BN [F$\bar{4}$3m], boron vacancy, charge -1, spin 1, about Cs symmetry, nucleus: B with 4 N at 1.49 to 1.58 Å, 3.06 Å from the atom with the most spin / r2SCAN on HSE06 geometries (remark: in a test radical the isotropic part was over 25% off the all-electron value) / isotropic component of the boron-11 hyperfine interaction: -6.33 MHz / A$_{dip}$(¹¹B) (A∥ = A$_{iso}$ + 2A_dip): 0.75 MHz
β-Si$_{3}$N$_{4}$, complex of a nitrogen vacancy and substitutional boron on the silicon site, charge -1, spin 1/2, on the N site with 3 Si at a mean 1.73 Å, about Cs symmetry, nucleus: B with 3 N at 1.47 to 1.50 Å, part of the defect, 3.37 Å from the atom with the most spin / r2SCAN on HSE06 geometries (remark: this charge is never the stable one; in a test radical the isotropic part was over 25% off the all-electron value) / isotropic component of the boron-11 hyperfine interaction: 0.65 MHz / A$_{dip}$(¹¹B) (A∥ = A$_{iso}$ + 2A_dip): 0.76 MHz
zinc-blende Si$_{0.5}$Ge$_{0.5}$ [F$\bar{4}$3m], complex of hydrogen in an interstitial position and substitutional boron on the germanium site, an ordered alloy, charge -1, spin 1/2, about C3v symmetry, nucleus: B with 1 H at 1.32 Å and 3 Si at 2.05 Å, part of the defect, 3.06 Å from the atom with the most spin / r2SCAN on HSE06 geometries (remark: this charge is never the stable one; probably depends on the cell's size; in a test radical the isotropic part was over 25% off the all-electron value) / isotropic component of the boron-11 hyperfine interaction: 78.4 MHz / A$_{dip}$(¹¹B) (A∥ = A$_{iso}$ + 2A_dip): 7.66 MHz
α-quartz SiO$_{2}$, substitutional boron on the silicon site, charge 0, spin 1/2, about C1 symmetry, nucleus: B with 3 O at 1.37 Å, part of the defect, 2.39 Å from the atom with the most spin / r2SCAN on HSE06 geometries (remark: in a test radical the isotropic part was over 25% off the all-electron value) / isotropic component of the boron-11 hyperfine interaction: -0.34 MHz / A$_{dip}$(¹¹B) (A∥ = A$_{iso}$ + 2A_dip): 1.32 MHz
Si, complex of iron in an interstitial position and boron on a lattice site, charge 0, spin 3/2, about C3v symmetry, nucleus: B with 4 Si at 2.07 to 2.13 Å and 1 Fe at 2.26 Å, part of the defect, 2.26 Å from the atom with the most spin / r2SCAN on HSE06 geometries (remark: in a test radical the isotropic part was over 25% off the all-electron value) / isotropic component of the boron-11 hyperfine interaction: -1.87 MHz / A$_{dip}$(¹¹B) (A∥ = A$_{iso}$ + 2A_dip): 0.81 MHz
3C-SiC [F-43m], B on Si's site, 3C polytype, charge 0, spin 1/2, about C3v symmetry, nucleus: B with 3 C at 1.65 to 1.66 Å, part of the defect, 2.42 Å from the atom with the most spin / DD-PBE0 on HSE06 geometries / isotropic component of the boron-11 hyperfine interaction: -0.39 MHz / A$_{dip}$(¹¹B) (A∥ = A$_{iso}$ + 2A_dip): 2.06 MHz / C$_{Q}$(¹¹B): 3.73 MHz / Voronoi spin population of the atom: 0.028 electrons
wurtzite AlN [P63mc], B on Al's site, charge +1, spin 1/2, about Cs symmetry, nucleus: B with 3 N at 1.53 Å, part of the defect, 2.7 Å from the atom with the most spin / DD-PBE0 on HSE06 geometries / isotropic component of the boron-11 hyperfine interaction: -0.27 MHz / A$_{dip}$(¹¹B) (A∥ = A$_{iso}$ + 2A_dip): 0.74 MHz / C$_{Q}$(¹¹B): 3.72 MHz / Voronoi spin population of the atom: 0.001 electrons